{"formula": "As dangling bond (backed by two Ga and one Al) with S in place of the As near the interface of Al2O3 on As-terminated GaAs(001)", "case": "1.0 Å inside GaAs from interface 2, where its bottom As-terminated (001) surface meets Al2O3", "xc": "HSE", "remark": "one site in one model; this method missed its lab check", "isotropic part of the 75As hyperfine tensor at the atom with the largest spin, charge state +1 [MHz]": 79.5}
{"formula": "α-cristobalite SiO2(101) surface with 4.9 single silanol groups per nm²", "case": "band of the O-O stretch of OH bonded to Hf and O (one mode per cell) at the reacting site after the step O-HfCl3* + H2O2 → O-HfCl2(OOH)* + HCl (earlier: HfCl4 binds at O-H and loses Cl as HCl), supercell cross-section 1.6 nm²", "xc": "HSE06-D3(BJ)", "remark": "the product may have lower forms", "mean length of the bonds involved in the stretch [Å]": 1.453}
{"formula": "the reaction Al(C2H5)3* → Al(C2H5)2* + C2H5* on Al/Ir-terminated IrAl(110) precovered with 2.9 CH2CHCH2 per nm²", "case": "1.02 nm² cell", "xc": "harmonic transition-state theory on optB88-vdW//rev-vdW-DF2", "remark": "the same calculation in rev-vdW-DF2 missed its lab check on clean surfaces' barriers; the barrier may be too high, as the path starts above the reactants' lowest state; the layer rearranges into a higher form than its reference, and a lower one may exist; no saddle was found on the path; may be too fast, as any rise to the separated fragments isn't counted", "base-10 logarithm of the reaction probability per incident gas molecule at 300 °C, if not blocked by the layer": -9.6}
{"formula": "wurtzite aluminum nitride", "case": "yttrium dopant on an aluminum site paired with a zinc dopant on an aluminum site, lowest-energy structure taken separately for each charge", "xc": "r²SCAN", "remark": "its two charges lie on unlike sites or axes; not checked against measurements", "charge-state transition level (0/−) referenced to the VBM [eV]": 0.73, "shift per unit pressure of the (0/-1) defect level measured from the valence band edge, E_T − E_V [meV/GPa]": 6, "pressure coefficient of the depth of the (0/-1) charge transition level below the conduction band edge [meV/GPa]": 36}
{"formula": "zircon-type ZrSiO4", "case": "aluminum dopant on a silicon site, charge 0, spin 1/2, about Cs symmetry, nucleus: O with 1 Al at 1.82 Å and 2 Zr at 2.22 to 2.36 Å, with the most spin", "xc": "PBEsol on HSE06 geometries", "remark": "a lower, rearranged state exists", "¹⁷O A_iso [MHz]": -17.7, "anisotropic part b of the ¹⁷O hyperfine interaction (A∥ = a_iso + 2b) [MHz]": -70.5, "¹⁷O quadrupole coupling constant [MHz]": -6.91, "spin density integrated over the atom's Voronoi cell [electrons]": 0.487}
{"formula": "amorphous In-Ga oxide (In:Ga = 1:2)", "case": "O atom (neighbours Ga at 1.82 Å (which has 5 O), In at 2.10 Å (5 O), In at 2.21 Å (5 O)), defect-free, quenched sample 8, 1 eV broadening, energy scale calibrated to ZnO's measured peak", "xc": "r2SCAN with half a core hole", "remark": "such values missed their lab check; a learned potential made the glass", "photon energy at which the O K-edge absorption cross section first reaches 0.25 Mb [eV]": 532.13, "center of mass of the O K-edge XAS spectrum between 528 and 548 eV [eV]": 538.49, "O K-edge XANES peak energy (peak 1 of 4) [eV]": 533.9, "O K-edge absorption peak energy (2nd of 4 peaks) [eV]": 536.2, "O K-edge XANES peak position (peak 3 of 4) [eV]": 538.4, "O K-edge XANES peak energy (peak 4 of 4) [eV]": 545.4}
{"formula": "Ga2O3 (amorphous)", "case": "O atom (bonded to 3 Ga; 3.54 Å from the defect) at an O vacancy holding two H (charge +2; as one H on metal and a hydroxyl; the missing O was bonded to 3 Ga; nearest metals Ga at 1.9 Å, Ga at 2.3 Å, Ga at 2.5 Å, Ga at 2.7 Å and Ga at 2.9 Å)", "xc": "r²SCAN", "remark": "not checked against measurements; a learned potential made the glass; without the cell's charged background, about 0.2 eV higher per unit of positive charge; with the core hole its sign may differ", "initial-state O 1s core-level shift (CLS) from the mean O binding energy in the defect-free film [eV]": 0.76, "O 1s binding energy shift in the initial-state approximation, relative to the same atom without the defect [eV]": 0.99}
{"formula": "perovskite BaZrO3 with 1 Sc for Zr and 1 interstitial H in 8 formula units", "case": "lowest arrangement found, stress-free, space group Pm, pseudocubic axes a ≤ b ≤ c, single domain at 0 K and fixed strain", "xc": "GGA-PBEsol", "remark": "not checked against measurements", "dielectric constant along b between fields of ±1 MV/cm": 53.4, "induced polarization along b at 1 MV/cm (stiffer sense) [μC/cm2]": 4.57, "stored energy density U under an electric field of 1 MV/cm in the less polarizable sense along b [J/cm³]": 2.26, "induced polarization ΔP at E = 1 MV/cm in the more polarizable sense of b [μC/cm2]": 4.70, "stored energy density ∫E dP from 0 to 1 MV/cm along b, on the softer side of the P–E curve [J/cm³]": 2.34}